Task: estimate the HSE06 result for the point defect Se_Ge in Ge (germanium) (N↑ − N↓ equivalent to 1 μB at q = +1 and 0 μB at q = 0).
Answer: configuration coordinate displacement ΔQ for the +1/0 transition 0.48 amu^½ Å and max. atomic displacement, +1/0 0.01 Å